Computed values

With r2SCAN meta-GGA, we obtain for the indium plutonium sulfide In₃PuS₆ (P2₁/m) a magnitude of the Pu spin magnetic moment with spin-orbit coupling of 4.52 μB and a net spin magnetic moment including spin–orbit interaction of 4.84 μB per formula unit. Calculations on ZnSbF5 (P21/c) with r2SCAN meta-GGA yield an electron occupation of the 3d subshell per zinc atom of 10, a centroid of the occupied Zn 3d PDOS (E_VBM = 0) of -4.04 eV, an electron occupation of the 5s subshell per antimony atom of 1.7, a centroid of the occupied Sb 5s PDOS (E_VBM = 0) of -5.12 eV, an electron occupation of the 5p subshell per antimony atom of 1.1 and a centroid of the occupied Sb 5p PDOS (E_VBM = 0) of -4.26 eV. Calculations on intermetallic Mg₃Ir₂PdIn₃ (P-62m) with r2SCAN meta-GGA yield an electronic DOS at the Fermi energy of 0.36 per eV per atom. With r2SCAN meta-GGA, we obtain for the zirconium cobalt phosphide Zr₃CoP₂ (Pnma) a mean Bader effective charge QB of Zr of 1.39 e, a mean Bader effective charge QB of Co of -0.80 e and a mean Bader effective charge QB of P of -1.68 e. Calculations on Sc2Mg3Au2Zn (P-4m2) with r2SCAN meta-GGA yield a R at λ = 450 nm of 38 %, a R at λ = 550 nm of 43 %, a R at λ = 633 nm of 52 % and a R at λ = 650 nm of 53 %. Calculations on C14H14Cu2I2N4 (C2/c) with r2SCAN+rVV10 yield an average volume of copper atoms by Bader partitioning of 15.2 Å³, an average volume of carbon atoms by Bader partitioning of 10.0 Å³, an average volume of nitrogen atoms by Bader partitioning of 12.4 Å³, an average volume of hydrogen atoms by Bader partitioning of 6.6 Å³ and an average volume of iodine atoms by Bader partitioning of 50.4 Å³. Calculations on the yttrium ruthenium boride YRu₄B₄ (I4₁/acd) with r2SCAN meta-GGA yield a B-site Vzz of 0.42 ×10²¹ V/m², a B quadrupolar asymmetry parameter ηQ of 0.78, an absolute value of eQV_zz/h at the boron nucleus of 0.416 MHz and a highest zero-field quadrupole resonance frequency of the B nuclei of 0.228 MHz. Calculations on the strontium titanium tantalum oxide Sr₃TiTaO₇ (Imm2) with r2SCAN meta-GGA yield an average titanium spin moment with its induced spin polarisation included of 0.68 μB. With r2SCAN meta-GGA, we obtain for the potassium iridium oxide K₄IrO₆ (R-3c) an atomisation energy per atom including spin-orbit effects of 3.73 eV per atom. Calculations on the niobium vanadium oxide NbVO₅ (P2₁/c) with r2SCAN meta-GGA yield an effective mass of holes in the b direction of 2.4 m_0, a hole effective mass mh* at 3° from [001] of 3.1 m_0 and a hole effective mass mh* at 3° from the (100) normal of 24 m_0. With r2SCAN meta-GGA, we obtain for intermetallic SrAu₂Sn₂ (C2/m) a real part ε1 of the complex permittivity for 633 nm light of -2.2 and an ε″(633 nm) of 15. Calculations on perovskite-type LuRh₃B with r2SCAN meta-GGA yield a R at λ = 450 nm of 63 %, a R at λ = 550 nm of 53 %, a R at λ = 633 nm of 54 % and a R at λ = 650 nm of 53 %.